Within SCAN, PdNiSi₂ in #26 is found to have a density of states within about 0.2 eV of the Fermi energy of 0.244 states/eV per atom. Within GGA-PBEsol, Ge₅Sn in #10 ((001) biaxial strain, ε = -1.2%) is found to have a maximum distance from Ge to its first-shell neighbors of 2.610 angstrom and a strain perpendicular to the (001) plane of 0.663 %. Sn₂C₃ in #160 was studied in rev-vdW-DF2, where its atomic volume equals 14.2 Å3/atom. Within DFT-LDA, Ga₈Se₅S₃ in #156 is found to have a calculated band gap of 0.68 eV. Within SevenNet-0 (machine-learned potential), Cu₃In₂AlO₆ in #12 ((001) biaxial strain, ε = +3%) is found to have a strain-induced change in total energy of 15.75 meV/atom and a mean in-plane stress σ∥ (positive = tensile) of 6.546 GPa. MnFe₂Ni₉ in #164 ((0001) biaxial strain, ε = +3%) was studied in GGA-PBE, where its density of states within about 0.4 eV of the Fermi energy equals 0.794 states/eV per atom, its spin polarisation of the electronic states near the Fermi level equals -42.69 % and its largest local magnetic moment (spin contribution) equals 3.232 Bohr magnetons. A 2D slab of Sb₄Se₅S (uniaxial strain of +0.8% in the sheet plane, transverse to the shortest primitive vector) was studied in GGA-PBEsol, where its ionization potential equals 5.69 eV. Within PET-MAD-S 1.6 (machine-learned potential), In₄B₃P₇ in #160 is found to have a modulus of rigidity (Hill average) of 40.37 GPa, a Young's modulus E in the Hill approximation of 104.5 GPa, an elastic stiffness coefficient c11 of 122.3 GPa, an elastic stiffness coefficient c12 of 50.64 GPa, an elastic stiffness coefficient c13 of 55.59 GPa and an elastic stiffness coefficient c33 of 222.4 GPa. Na2NbNO6 in R32 was studied in GGA-PBEsol (remark: doubtful), where its harmonic mean of the directional hole effective masses equals 1.770 m_e. Within r²SCAN, Ti₄GaC₂Bi in #187 is found to have a density of states within about 0.2 eV of the Fermi energy of 0.445 states/eV per atom. Within GGA-PBE, Tm₇Co₅In₆Si₃ in #174 is found to have a lattice constant a of 11.19 angstrom and a c-axis lattice parameter of 3.845 angstrom. Within GGA-PBE, a 2D slab of VSnS₂Se₂ (uniaxial strain of +0.75% in the sheet plane, transverse to the shortest primitive vector) is found to have a magnetic moment of 0.14 μB per atom. Within r²SCAN, Ba₂SrTi₃O₉ in #65 (under 5 GPa) (remark: doubtful) is found to have a harmonic mean of the directional hole effective masses of 1.160 m_e. ZrPN₃ in #38 was studied in r²SCAN, where its calculated min. direct gap equals 0.966 eV. Within MACE-MPA-0 (machine-learned potential), Hf₃ZrO₈ in #1 is found to have a softest optical mode frequency at q = 0 (negative if unstable) of 109.8 cm-1. Sc3In2AlN6 in C2/m was studied in PET-MAD-S 1.6 (machine-learned potential), where its atomic volume equals 11.2 Å3/atom. Within GGA-PBEsol, AlGa₂N₃ in #36 (uniaxially strained by +3.6% along [010]) is found to have a lattice constant a of 9.375 angstrom, a lattice parameter b of 5.662 angstrom, a c-axis lattice parameter of 5.092 angstrom, a mass density of 5.122 g/cm^3, a nearest-neighbor distance averaged over all atoms of 1.918 angstrom and a minimum first-shell distance around N of 1.898 angstrom. Within PBE+U, VTaO4 in Cmc21 is found to have a largest local magnetic moment (spin contribution) of 1.894 Bohr magnetons. Mg₂SSe in #115 was studied in GGA-PBE, where its compression modulus equals 50 GPa. half-Heusler DyPtBi ((001) biaxial strain, ε = -2.25%) was studied in GGA-PBE, where its calculated band gap equals 0.00 eV. Within PET-OMAD-S (machine-learned potential), Sr2ZnS3 in Pnma (-1.2% biaxial strain in the (001) plane) is found to have an atomic volume of 22.4 Å3/atom. Within GGA-PBE, Li₃Al₂ in #166 is found to have an atomic volume of 16.2 Å3/atom. CoCuNi in #156 (at the lattice parameters of CoPdNi) was studied in GGA-PBEsol, where its density of states within about 0.2 eV of the Fermi energy equals 1.233 states/eV per atom, its average electron speed at the Fermi level equals 2.642 10⁵ m/s, its spin polarisation of the electronic states near the Fermi level equals -71.48 % and its largest local magnetic moment (spin contribution) equals 1.728 Bohr magnetons. Pb₂ZrSnO₆ in #8 was studied in SevenNet-l3i5 (machine-learned potential), where its enthalpy of formation equals -1.91 eV per atom.